* CuF3 (C2/m, #12), -2.4% biaxial strain in the (001) plane: HSE06+D3(BJ) net magnetic moment 0.5 μB/atom
* Fe6ZnGe (P4/mmm), +1.6% biaxial strain in the (001) plane, other dimensions held: PBEsol+SOC net magnetic moment 1.8 μB/atom
* SnFe5 (P-3m1, #164): HSE06 net magnetic moment 2.4 μB/atom
* AgCu2Ru (F-43m, #216): TPSS net magnetic moment 0.4 μB/atom
* ScGd3O (Pm-3m, #221), at 6 GPa: AM05+U (remark: not the ground state) net magnetic moment 4.4 μB/atom
* Pt7Ni2 (P-31m): GGA-PBEsol net magnetic moment 0.4 μB/atom
* RuLi3 (P63/mmc, #194), on the lattice of Mg3Ru: PBEsol+SOC net magnetic moment 0.3 μB/atom
* TiMnF6 (P-1, #2): HISS net magnetic moment 0.0 μB/atom
* Pt2NiRu (Fm-3m, #225), on the lattice of RuNiAl2: GGA-PBEsol net magnetic moment 0.4 μB/atom
* NiFeP (P-62m, #189): LDA+SOC net magnetic moment 0.4 μB/atom
* V3S5Se (P3m1, #156): HISS net magnetic moment 0.3 μB/atom
* Zn4FeMn (P4/mmm, #123), +1.6% uniaxial strain along [100], other dimensions held: HISS net magnetic moment 1.2 μB/atom
* FeInCl6 (P-1, #2): HSE06 net magnetic moment 0.0 μB/atom
* Mn3MgSTe3 (Amm2, #38): WC (remark: not the ground state) net magnetic moment 1.9 μB/atom
* YTiPdCu (F-43m): WC net magnetic moment 0.2 μB/atom
* AlMn2B2 MAB phase: r²SCAN net magnetic moment 0.2 μB/atom
* Heusler Ru2VSi, at 10 GPa: HSE06 (remark: not the ground state) net magnetic moment 0.2 μB/atom
* FeLa2KO6 (R-3, #148): r²SCAN net magnetic moment 0.3 μB/atom
* Nb5Fe (P4/mmm): r²SCAN+rVV10 (remark: doubtful) net magnetic moment 0.1 μB/atom
* PtRh2Cu3 (P3m1, #156), on the lattice of Ru3Rh2Pt: LDA net magnetic moment 0.0 μB/atom
* TiPdIn (Cmcm), on the lattice of HfPdIn: LDA net magnetic moment 0.0 μB/atom
* defect chalcopyrite Ga2MnS4, -3% biaxial strain in the (001) plane: r²SCAN net magnetic moment 0.7 μB/atom
* Ba2RuZnO6 (Fm-3m), -1% uniaxial strain along [111]: HSE06 (remark: not the ground state) net magnetic moment 0.2 μB/atom
* Mn3Al2Hf (P4/mmm, #123), +3.6% shear strain between [100] and [001]: TASK net magnetic moment 1.7 μB/atom